Task: estimate the LAK on r2SCAN geometries result for a Ga atom (bonded to 4 O; 3.92 Å from the defect) at an O vacancy holding two H (charge 0; as two H on metals; the missing O was bonded to 2 In and 2 Ga; nearest metals Ga at 2.2 Å, Ga at 2.2 Å, In at 2.3 Å, In at 2.8 Å and In at 3.4 Å) in amorphous In-Ga-O with In:Ga = 1:1 (remark: such values missed their lab check; a learned potential made the glass).
Answer: nuclear quadrupole coupling constant C_Q of ⁷¹Ga 23.4 MHz

Task: estimate the DD-r2SCAN result for Pd_Ti in rutile titanium dioxide (μ_tot(q = +1) = 1 μB, μ_tot(q = 0) = 0 μB) (remark: the same atoms are lower as another defect; depends on the cell's size; such barriers missed their lab check, and real ones can be far lower).
Answer: classical electron-capture energy barrier from the crossing of the configuration-coordinate curves, initial charge +1 1.55 eV

Q: What does transition-state theory on rev-vdW-DF2 give for a single Ir adatom on bare β-Mo2N(001) (remark: the same calculation in r2SCAN+rVV10 missed its lab check on barriers; the adatom is metastable, as it's lower once it enters or rearranges the surface)?
A: The single-path hopping rate in the most favorable direction at 25 °C is 1.1e-12 s⁻¹, the single-path hopping rate in the most favorable direction at 100 °C is 7.3e-08 s⁻¹, the single-path hopping rate in the most favorable direction at 250 °C is 0.022 s⁻¹ and the single-path hopping rate in the most favorable direction at 400 °C is 24 s⁻¹.

Task: estimate the r2SCAN ΔSCF on r2SCAN+rVV10 geometries result for an N atom (in C7H13N2Ti; bonded to 2 C and Ti; accepting an H bond from N) of the adsorbed product of the step N-Ti(C5H5)(NMe2)2* + NH3 → N-Ti(C5H5)(NH2)(NMe2)* + HNMe2 (earlier: TiCp(NMe2)3 binds at N-H and loses NMe2 as HNMe2) on (111) face of TiN with NH filling all positions of the missing next nitrogen layer (surface coverage 1.08 nm⁻²) (remark: not checked against measurements; an idealized termination; the product may have lower forms; the hole is probably overscreened in this small cell).
Answer: core-level N 1s binding-energy shift (relative to N bonded to 2 C and Ti in gaseous TiCp(NMe2)3, after adding the adsorbate-free surface's work function) -1.89 eV and final-state (screening) part of the N 1s shift (relative to N bonded to 2 C and Ti in gaseous TiCp(NMe2)3, after adding the adsorbate-free surface's work function) -1.56 eV

Task: estimate the transition-state theory on r2SCAN+rVV10 with RPBE's prefactor result for a single Ti adatom at a close-packed step of Ni(100) (remark: this method missed its lab check on barriers).
Answer: rate constant k(25 °C) per path for hops along the step's lower edge 1.6e+06 s⁻¹, rate constant k(100 °C) per path for hops along the step's lower edge 3.1e+07 s⁻¹, rate constant k(250 °C) per path for hops along the step's lower edge 8.8e+08 s⁻¹ and rate constant k(400 °C) per path for hops along the step's lower edge 5.7e+09 s⁻¹

Task: estimate the r2SCAN+rVV10 result for a freestanding (101)-oriented HfO₂ thin film 8 cation layers thick, cut from the ferroelectric orthorhombic Pca2_1 phase (polar along c, each face carrying 3 HCl per 36 Å² surface cell) (remark: not checked against measurements; it may have no barrier to the lower form; only metastable).
Answer: cation-plane spacing d(1–2), numbered inwards from the face at the positive end of the polarisation 1.871 angstrom, cation-plane spacing d(2–3), numbered inwards from the face at the positive end of the polarisation 2.117 angstrom, cation-plane spacing d(3–4), numbered inwards from the face at the positive end of the polarisation 1.675 angstrom, cation-plane spacing d(4–5), numbered inwards from the face at the positive end of the polarisation 1.865 angstrom, cation-plane spacing d(5–6), numbered inwards from the face at the positive end of the polarisation 1.837 angstrom and cation-plane spacing d(6–7), numbered inwards from the face at the positive end of the polarisation 1.839 angstrom

Task: estimate the B3LYP-D4/C-PCM result for the first transition state in the aqueous cleavage of the Si-Si bond of SiH(OH)2-SiH3 (a cluster model of silicon) by HF with H3O⁺ (3 further explicit waters, etchant at 1 mol/L, its parts already together, associative path; at this point: Si-F forms and 2 H transfers).
Answer: distance between the central Si and the leaving Si 2.352 angstrom, unsigned wavenumber of the imaginary mode 413 cm^-1, forming Si–F bond distance 1.980 angstrom and angle between the forming bond and the leaving-group bond 83 degrees

Q: What does r2SCAN on HSE06 geometries give for a Hᵢ-Ga_Sn pair in rutile tin dioxide (charge state +1, total spin 1/2, approximate point group C1)?
A: The total spin population on the Ga atoms is -0.01 electrons, the total spin population on the H atoms is 0.00 electrons, the total spin population on the O atoms is 1.03 electrons and the total spin population on the Sn atoms is -0.02 electrons.

Task: estimate the PBEsol ΔSCF on r2SCAN+rVV10 geometries result for a Si atom (in Cl3Si; bonded to 3 Cl, and to O of the surface) of reacted SiCl4 (split into Cl3Si (on O) and Cl (on Zn)) on fluorinated w-ZnO(10-10), 11.9 F nm⁻² (surface coverage 0.75 nm⁻²) (remark: its lab check passed, but had no case like this; the surface is metastable, as it has a lower form; other products may be lower).
Answer: E_B(Si 2p3/2) (adsorbate-free surface E_vac = 0, calibrated to one experimental line) 109.56 eV

Task: estimate the rev-vdW-DF2 result for HCHO* → CH₂* + O* on Ru(0001) precovered with 1.3 dmpd nm⁻² (1.59 nm² cell, dmpd: 2,4-dimethylpentadienyl) (remark: this method missed its lab check on clean surfaces' barriers).
Answer: activation energy (E_a) relative to the adsorbed reactant state 1.09 eV and reverse E_a relative to isolated adsorbed products 2.10 eV

Task: estimate the DD-RSH-CAM result for interstitial Al in monoclinic As2Se3 (P21/c) (remark: a lower state may be missing; a further charge may be stable; this method missed its lab check).
Answer: max. stable charge state q 3 e and lowest stable net charge -1 e

Task: estimate the r2SCAN + harmonic transition-state theory result for a near-interfacial V_O center in the Al₂O₃ (amorphous)/β-Ga₂O₃(-201) stack (0.7 Å into the amorphous Al2O3 from interface 2, total charge +2, reaction: H in the O vacancy + H on a nearby anion → the vacancy + H2) (remark: one path at one site in one model; the reactants have a lower arrangement; only H's modes are counted, with one too many at the saddle; no tunnelling; not checked against measurements).
Answer: factor by which the forward reaction is faster with hydrogen than with deuterium at 125 °C 2.4 and factor by which the forward reaction is faster with hydrogen than with deuterium at 400 °C 1.6

Task: estimate the harmonic transition-state theory on RPBE//rev-vdW-DF2 result for N<sub>2</sub>H<sub>4</sub>(ads) → NH<sub>2</sub>NH(ads) + H(ads) on Rh(111) at a PF<sub>3</sub> precoverage of 3.0 nm⁻² (supercell area of 1.01 nm²).
Answer: log10(k_1/s⁻¹), forward step, T = 200 °C 4.1, log10(k_1/s⁻¹), forward step, T = 300 °C 5.7, log10(k_1/s⁻¹), forward step, T = 400 °C 6.8 and log10 of the reverse rate constant in s⁻¹ at 300 °C, per site at unit coverages 3.9

Q: What does DD-r2SCAN give for Mg on Si's site next to interstitial H in alpha-quartz SiO2 (P3221) (in its lowest form at each charge) (remark: the supercell may bias an open shell's anisotropy; not checked against measurements)?
A: The rate of change of formation energy with (001) in-plane biaxial tensile strain at charge 0 is -125 meV/%, the minimum ∂E_form/∂ε over orientations, uniaxial tension along [100] with lateral relaxation, charge state 0 is -86 meV/% and the strain derivative of the defect formation energy for uniaxial stress along [100] (tensile strain positive), charge state 0, maximum over defect orientations is -3 meV/%.

Task: estimate the GGA-PBEsol result for the band of the O-H stretch of OH bonded to Al and Zn (one mode per cell) at the reacting site after the step O-AlCl2* + H2O → O-AlCl(OH)* + HCl (earlier: AlCl3 monomer binds at O-H and loses Cl as HCl) on amorphous InGaZnO4 with 6.9 OH per nm² (1.2 nm² cell) (remark: such values missed their lab check in r2SCAN+rVV10; one small patch, and a learned potential made the glass; the product may have lower forms).
Answer: harmonic vibrational wavenumber ν̃ 3712 cm^-1

Task: estimate the HSE result for a Si_Hf-Si_Hf pair in tetragonal hafnium silicate (I4₁/amd, tetragonal) (charge state -1, total spin 1/2, approximate point group C1) (remark: this charge is never the stable one).
Answer: total spin population on the Hf atoms 0.00 electrons, total spin population on the O atoms 0.37 electrons and total spin population on the Si atoms 0.63 electrons